First-principles data

tetragonal GaHf2TaO8 (I-42m) by r²SCAN, of the electrons alone, at long wavelengths → birefringence 0.069, refractive index 2.216
rhombohedral Rb3Cd7TlIn3Sb13 (R3m) by r²SCAN+rVV10 → volume 32.8 Å³/atom